Calculated properties

- gaseous SbBr2, name: antimony dibromide: G0W0@ωB97X-D3(BJ)//ωB97X-D3(BJ) (remark: not checked against measurements) binding energy of occupied level 7 (counted from the highest, with levels of like energy grouped) 12.8 eV, binding energy of occupied level 8 (counted from the highest, with levels of like energy grouped) 17.1 eV, binding energy of occupied level 9 (counted from the highest, with levels of like energy grouped) 18.1 eV, binding energy of occupied level 10 (counted from the highest, with levels of like energy grouped) 24.0 eV, binding energy of occupied level 11 (counted from the highest, with levels of like energy grouped) 24.5 eV
- gaseous InMe2, name: dimethylindium: G0W0@ωB97X-D3(BJ)//ωB97X-D3(BJ) (remark: not checked against measurements) binding energy of occupied level 7 (counted from the highest, with levels of like energy grouped) 21.4 eV, binding energy of occupied level 8 (counted from the highest, with levels of like energy grouped) 21.7 eV, binding energy of occupied level 9 (counted from the highest, with levels of like energy grouped) 23.9 eV, binding energy of occupied level 10 (counted from the highest, with levels of like energy grouped) 24.1 eV
- gaseous NbF5(OMe2), name: (dimethyl ether)pentafluoroniobium: G0W0@ωB97X-D3(BJ)//ωB97X-D3(BJ) (remark: not checked against measurements) binding energy of occupied level 7 (counted from the highest, with levels of like energy grouped) 15.0 eV, binding energy of occupied level 8 (counted from the highest, with levels of like energy grouped) 15.3 eV, binding energy of occupied level 9 (counted from the highest, with levels of like energy grouped) 15.5 eV, binding energy of occupied level 10 (counted from the highest, with levels of like energy grouped) 16.1 eV, binding energy of occupied level 11 (counted from the highest, with levels of like energy grouped) 16.5 eV, binding energy of occupied level 12 (counted from the highest, with levels of like energy grouped) 17.0 eV
- gaseous TaClBr, name: bromochlorotantalum: G0W0@ωB97X-D3(BJ)//ωB97X-D3(BJ) (remark: not checked against measurements; a ground state's spin is unsure) binding energy of occupied level 7 (counted from the highest, with levels of like energy grouped) 23.8 eV, binding energy of occupied level 8 (counted from the highest, with levels of like energy grouped) 24.9 eV
- gaseous CoOCl, name: chlorooxocobalt: G0W0@ωB97X-D3(BJ)//ωB97X-D3(BJ) (remark: not checked against measurements) binding energy of occupied level 7 (counted from the highest, with levels of like energy grouped) 12.8 eV, binding energy of occupied level 8 (counted from the highest, with levels of like energy grouped) 12.8 eV, binding energy of occupied level 9 (counted from the highest, with levels of like energy grouped) 14.2 eV, binding energy of occupied level 10 (counted from the highest, with levels of like energy grouped) 14.5 eV, binding energy of occupied level 11 (counted from the highest, with levels of like energy grouped) 15.5 eV, binding energy of occupied level 12 (counted from the highest, with levels of like energy grouped) 16.0 eV
- gaseous V(NHMe)4, name: tetrakis(methylamido)vanadium: G0W0@ωB97X-D3(BJ)//ωB97X-D3(BJ) (remark: not checked against measurements) binding energy of occupied level 7 (counted from the highest, with levels of like energy grouped) 11.7 eV, binding energy of occupied level 8 (counted from the highest, with levels of like energy grouped) 11.8 eV, binding energy of occupied level 9 (counted from the highest, with levels of like energy grouped) 13.6 eV, binding energy of occupied level 10 (counted from the highest, with levels of like energy grouped) 13.6 eV, binding energy of occupied level 11 (counted from the highest, with levels of like energy grouped) 14.1 eV, binding energy of occupied level 12 (counted from the highest, with levels of like energy grouped) 14.2 eV
- gaseous pyrrole: G0W0@ωB97X-D3(BJ)//ωB97X-D3(BJ) binding energy of occupied level 7 (counted from the highest, with levels of like energy grouped) 18.2 eV, binding energy of occupied level 8 (counted from the highest, with levels of like energy grouped) 18.7 eV, binding energy of occupied level 9 (counted from the highest, with levels of like energy grouped) 19.5 eV
- gaseous CuCp(OH2), name: aqua(cyclopentadienyl)copper: G0W0@ωB97X-D3(BJ)//ωB97X-D3(BJ) (remark: not checked against measurements) binding energy of occupied level 7 (counted from the highest, with levels of like energy grouped) 12.9 eV, binding energy of occupied level 8 (counted from the highest, with levels of like energy grouped) 14.8 eV, binding energy of occupied level 9 (counted from the highest, with levels of like energy grouped) 16.9 eV, binding energy of occupied level 10 (counted from the highest, with levels of like energy grouped) 16.9 eV, binding energy of occupied level 11 (counted from the highest, with levels of like energy grouped) 20.7 eV, binding energy of occupied level 12 (counted from the highest, with levels of like energy grouped) 21.5 eV
- gaseous Zr(SiCl3)Cl3, name: trichloro(trichlorosilyl)zirconium: G0W0@ωB97X-D3(BJ)//ωB97X-D3(BJ) (remark: not checked against measurements) binding energy of occupied level 7 (counted from the highest, with levels of like energy grouped) 13.7 eV, binding energy of occupied level 8 (counted from the highest, with levels of like energy grouped) 13.7 eV, binding energy of occupied level 9 (counted from the highest, with levels of like energy grouped) 14.1 eV, binding energy of occupied level 10 (counted from the highest, with levels of like energy grouped) 14.6 eV, binding energy of occupied level 11 (counted from the highest, with levels of like energy grouped) 17.5 eV, binding energy of occupied level 12 (counted from the highest, with levels of like energy grouped) 25.1 eV
- gaseous WO2I, name: iododioxotungsten: G0W0@ωB97X-D3(BJ)//ωB97X-D3(BJ) (remark: not checked against measurements) binding energy of occupied level 7 (counted from the highest, with levels of like energy grouped) 13.1 eV, binding energy of occupied level 8 (counted from the highest, with levels of like energy grouped) 13.5 eV, binding energy of occupied level 9 (counted from the highest, with levels of like energy grouped) 13.8 eV, binding energy of occupied level 10 (counted from the highest, with levels of like energy grouped) 14.3 eV, binding energy of occupied level 11 (counted from the highest, with levels of like energy grouped) 14.6 eV, binding energy of occupied level 12 (counted from the highest, with levels of like energy grouped) 21.8 eV
- gaseous NiH, name: nickel monohydride: G0W0@ωB97X-D3(BJ)//ωB97X-D3(BJ) (remark: not checked against measurements) binding energy of occupied level 7 (counted from the highest, with levels of like energy grouped) 11.4 eV, binding energy of occupied level 8 (counted from the highest, with levels of like energy grouped) 11.8 eV
- gaseous SeMe(NiPr2), name: (diisopropylamido)(methyl)selenium: G0W0@ωB97X-D3(BJ)//ωB97X-D3(BJ) binding energy of occupied level 7 (counted from the highest, with levels of like energy grouped) 12.6 eV, binding energy of occupied level 8 (counted from the highest, with levels of like energy grouped) 12.7 eV, binding energy of occupied level 9 (counted from the highest, with levels of like energy grouped) 13.5 eV, binding energy of occupied level 10 (counted from the highest, with levels of like energy grouped) 13.8 eV, binding energy of occupied level 11 (counted from the highest, with levels of like energy grouped) 14.4 eV, binding energy of occupied level 12 (counted from the highest, with levels of like energy grouped) 14.9 eV
- gaseous NbF2Cl3, name: trichlorodifluoroniobium: G0W0@ωB97X-D3(BJ)//ωB97X-D3(BJ) (remark: not checked against measurements) binding energy of occupied level 7 (counted from the highest, with levels of like energy grouped) 15.3 eV, binding energy of occupied level 8 (counted from the highest, with levels of like energy grouped) 16.3 eV, binding energy of occupied level 9 (counted from the highest, with levels of like energy grouped) 17.4 eV, binding energy of occupied level 10 (counted from the highest, with levels of like energy grouped) 25.7 eV, binding energy of occupied level 11 (counted from the highest, with levels of like energy grouped) 35.4 eV, binding energy of occupied level 12 (counted from the highest, with levels of like energy grouped) 36.5 eV
- gaseous HfF3(NH2), name: amidotrifluorohafnium: G0W0@ωB97X-D3(BJ)//ωB97X-D3(BJ) (remark: not checked against measurements) binding energy of occupied level 7 (counted from the highest, with levels of like energy grouped) 26.7 eV, binding energy of occupied level 8 (counted from the highest, with levels of like energy grouped) 35.8 eV
- gaseous C3H6, name: propene: G0W0@ωB97X-D3(BJ)//ωB97X-D3(BJ) binding energy of occupied level 7 (counted from the highest, with levels of like energy grouped) 18.8 eV
- gaseous Se(OH)(OMe), name: hydroxo(methoxo)selenium: G0W0@ωB97X-D3(BJ)//ωB97X-D3(BJ) binding energy of occupied level 7 (counted from the highest, with levels of like energy grouped) 16.0 eV, binding energy of occupied level 8 (counted from the highest, with levels of like energy grouped) 17.3 eV
- gaseous AsEt3, name: triethylarsine: G0W0@ωB97X-D3(BJ)//ωB97X-D3(BJ) binding energy of occupied level 7 (counted from the highest, with levels of like energy grouped) 14.8 eV, binding energy of occupied level 8 (counted from the highest, with levels of like energy grouped) 15.3 eV, binding energy of occupied level 9 (counted from the highest, with levels of like energy grouped) 17.4 eV
- gaseous AlMe2(AsH3), name: (arsine)dimethylaluminium: G0W0@ωB97X-D3(BJ)//ωB97X-D3(BJ) (remark: not checked against measurements) binding energy of occupied level 7 (counted from the highest, with levels of like energy grouped) 13.4 eV, binding energy of occupied level 8 (counted from the highest, with levels of like energy grouped) 13.5 eV, binding energy of occupied level 9 (counted from the highest, with levels of like energy grouped) 13.5 eV, binding energy of occupied level 10 (counted from the highest, with levels of like energy grouped) 13.6 eV, binding energy of occupied level 11 (counted from the highest, with levels of like energy grouped) 14.0 eV, binding energy of occupied level 12 (counted from the highest, with levels of like energy grouped) 21.3 eV
- gaseous BBr2(SH), name: dibromo(sulfanyl)borane: G0W0@ωB97X-D3(BJ)//ωB97X-D3(BJ) binding energy of occupied level 7 (counted from the highest, with levels of like energy grouped) 15.2 eV, binding energy of occupied level 8 (counted from the highest, with levels of like energy grouped) 17.0 eV
- gaseous MoI2, name: molybdenum diiodide: G0W0@ωB97X-D3(BJ)//ωB97X-D3(BJ) (remark: not checked against measurements) binding energy of occupied level 7 (counted from the highest, with levels of like energy grouped) 10.5 eV, binding energy of occupied level 8 (counted from the highest, with levels of like energy grouped) 10.7 eV, binding energy of occupied level 9 (counted from the highest, with levels of like energy grouped) 10.8 eV, binding energy of occupied level 10 (counted from the highest, with levels of like energy grouped) 11.0 eV, binding energy of occupied level 11 (counted from the highest, with levels of like energy grouped) 11.0 eV, binding energy of occupied level 12 (counted from the highest, with levels of like energy grouped) 11.3 eV
- gaseous PH(OMe), name: hydrido(methoxo)phosphorus: G0W0@ωB97X-D3(BJ)//ωB97X-D3(BJ) (remark: not checked against measurements) binding energy of occupied level 7 (counted from the highest, with levels of like energy grouped) 15.2 eV, binding energy of occupied level 8 (counted from the highest, with levels of like energy grouped) 15.5 eV, binding energy of occupied level 9 (counted from the highest, with levels of like energy grouped) 16.3 eV, binding energy of occupied level 10 (counted from the highest, with levels of like energy grouped) 16.5 eV, binding energy of occupied level 11 (counted from the highest, with levels of like energy grouped) 19.3 eV, binding energy of occupied level 12 (counted from the highest, with levels of like energy grouped) 19.9 eV
- gaseous V(NEtMe)4, name: tetrakis(ethylmethylamido)vanadium: G0W0@ωB97X-D3(BJ)//ωB97X-D3(BJ) (remark: not checked against measurements) binding energy of occupied level 7 (counted from the highest, with levels of like energy grouped) 10.6 eV, binding energy of occupied level 8 (counted from the highest, with levels of like energy grouped) 11.1 eV, binding energy of occupied level 9 (counted from the highest, with levels of like energy grouped) 12.1 eV, binding energy of occupied level 10 (counted from the highest, with levels of like energy grouped) 12.7 eV, binding energy of occupied level 11 (counted from the highest, with levels of like energy grouped) 13.6 eV, binding energy of occupied level 12 (counted from the highest, with levels of like energy grouped) 13.6 eV
- gaseous VOCl3, name: trichlorooxovanadium: G0W0@ωB97X-D3(BJ)//ωB97X-D3(BJ) (remark: not checked against measurements) binding energy of occupied level 7 (counted from the highest, with levels of like energy grouped) 14.9 eV, binding energy of occupied level 8 (counted from the highest, with levels of like energy grouped) 14.9 eV, binding energy of occupied level 9 (counted from the highest, with levels of like energy grouped) 25.5 eV, binding energy of occupied level 10 (counted from the highest, with levels of like energy grouped) 29.4 eV
- gaseous W(CO)(NO), name: carbonyl(nitrosyl)tungsten: G0W0@ωB97X-D3(BJ)//ωB97X-D3(BJ) (remark: not checked against measurements) binding energy of occupied level 7 (counted from the highest, with levels of like energy grouped) 14.5 eV, binding energy of occupied level 8 (counted from the highest, with levels of like energy grouped) 14.9 eV, binding energy of occupied level 9 (counted from the highest, with levels of like energy grouped) 15.0 eV, binding energy of occupied level 10 (counted from the highest, with levels of like energy grouped) 15.3 eV, binding energy of occupied level 11 (counted from the highest, with levels of like energy grouped) 15.4 eV, binding energy of occupied level 12 (counted from the highest, with levels of like energy grouped) 16.2 eV
- gaseous SiCl2(OH2), name: aquadichlorosilicon: G0W0@ωB97X-D3(BJ)//ωB97X-D3(BJ) binding energy of occupied level 7 (counted from the highest, with levels of like energy grouped) 14.8 eV, binding energy of occupied level 8 (counted from the highest, with levels of like energy grouped) 16.4 eV, binding energy of occupied level 9 (counted from the highest, with levels of like energy grouped) 18.1 eV
- gaseous AsMe2(NEtMe), name: (ethylmethylamino)dimethylarsine: G0W0@ωB97X-D3(BJ)//ωB97X-D3(BJ) binding energy of occupied level 7 (counted from the highest, with levels of like energy grouped) 13.8 eV, binding energy of occupied level 8 (counted from the highest, with levels of like energy grouped) 14.1 eV, binding energy of occupied level 9 (counted from the highest, with levels of like energy grouped) 14.3 eV, binding energy of occupied level 10 (counted from the highest, with levels of like energy grouped) 14.5 eV, binding energy of occupied level 11 (counted from the highest, with levels of like energy grouped) 15.0 eV, binding energy of occupied level 12 (counted from the highest, with levels of like energy grouped) 15.7 eV
- gaseous La(NH2)3, name: triamidolanthanum: G0W0@ωB97X-D3(BJ)//ωB97X-D3(BJ) (remark: not checked against measurements) binding energy of occupied level 7 (counted from the highest, with levels of like energy grouped) 24.6 eV, binding energy of occupied level 8 (counted from the highest, with levels of like energy grouped) 25.0 eV, binding energy of occupied level 9 (counted from the highest, with levels of like energy grouped) 25.9 eV
- gaseous AuI2, name: gold diiodide: G0W0@ωB97X-D3(BJ)//ωB97X-D3(BJ) (remark: not checked against measurements) binding energy of occupied level 7 (counted from the highest, with levels of like energy grouped) 10.7 eV, binding energy of occupied level 8 (counted from the highest, with levels of like energy grouped) 10.8 eV, binding energy of occupied level 9 (counted from the highest, with levels of like energy grouped) 12.0 eV, binding energy of occupied level 10 (counted from the highest, with levels of like energy grouped) 12.1 eV, binding energy of occupied level 11 (counted from the highest, with levels of like energy grouped) 13.0 eV, binding energy of occupied level 12 (counted from the highest, with levels of like energy grouped) 13.2 eV
- gaseous CH2SiH3, name: silylmethyl radical: G0W0@ωB97X-D3(BJ)//ωB97X-D3(BJ) (remark: not checked against measurements) binding energy of occupied level 7 (counted from the highest, with levels of like energy grouped) 17.9 eV, binding energy of occupied level 8 (counted from the highest, with levels of like energy grouped) 21.6 eV, binding energy of occupied level 9 (counted from the highest, with levels of like energy grouped) 22.8 eV
- gaseous CuCl(thf), name: chloro(tetrahydrofuran)copper: G0W0@ωB97X-D3(BJ)//ωB97X-D3(BJ) (remark: not checked against measurements) binding energy of occupied level 7 (counted from the highest, with levels of like energy grouped) 12.2 eV, binding energy of occupied level 8 (counted from the highest, with levels of like energy grouped) 13.2 eV, binding energy of occupied level 9 (counted from the highest, with levels of like energy grouped) 13.7 eV, binding energy of occupied level 10 (counted from the highest, with levels of like energy grouped) 14.3 eV, binding energy of occupied level 11 (counted from the highest, with levels of like energy grouped) 15.5 eV, binding energy of occupied level 12 (counted from the highest, with levels of like energy grouped) 15.9 eV
- gaseous Rh(CO)2, name: dicarbonylrhodium: G0W0@ωB97X-D3(BJ)//ωB97X-D3(BJ) (remark: not checked against measurements) binding energy of occupied level 7 (counted from the highest, with levels of like energy grouped) 15.5 eV, binding energy of occupied level 8 (counted from the highest, with levels of like energy grouped) 15.7 eV, binding energy of occupied level 9 (counted from the highest, with levels of like energy grouped) 15.8 eV, binding energy of occupied level 10 (counted from the highest, with levels of like energy grouped) 16.1 eV, binding energy of occupied level 11 (counted from the highest, with levels of like energy grouped) 18.9 eV, binding energy of occupied level 12 (counted from the highest, with levels of like energy grouped) 34.7 eV
- gaseous ZrCl4(NCMe), name: (acetonitrile)tetrachlorozirconium: G0W0@ωB97X-D3(BJ)//ωB97X-D3(BJ) (remark: not checked against measurements) binding energy of occupied level 7 (counted from the highest, with levels of like energy grouped) 12.7 eV, binding energy of occupied level 8 (counted from the highest, with levels of like energy grouped) 13.0 eV, binding energy of occupied level 9 (counted from the highest, with levels of like energy grouped) 14.3 eV, binding energy of occupied level 10 (counted from the highest, with levels of like energy grouped) 16.4 eV, binding energy of occupied level 11 (counted from the highest, with levels of like energy grouped) 17.4 eV, binding energy of occupied level 12 (counted from the highest, with levels of like energy grouped) 18.8 eV